Simulation summary

KZn3InO5 [P21/m] by DFT-r2SCAN → magnetic moment 0.0 μB per atom
Cs2AgAuBr6 [I4/mmm] by DFT-PBE → volume 37 Å³ per atom
SrTiF5 [P212121] by DFT-r2SCAN → density 3.98 g/cm³, energy above competing phases 30 meV/atom, cohesive energy 5.44 eV/atom
barium cadmium tantalate [P-3m1] by DFT-r2SCAN → formation energy -3.1 eV per atom